- Ru(tmm)(CO)2 + SiH4 → RuH(SiH3)(tmm)(CO)2 (oxidative addition, gas phase), tmm: trimethylenemethane: ωB97X-D3(BJ) (remark: a species has a lower, rearranged form; the bond is only partly broken in the product) Si-H Mayer bond order (broken bond, in the product) 0.43, Ru-Si Mayer bond order (new bond in the product) 0.62, Ru-H Mayer bond order (new bond in the product) 0.48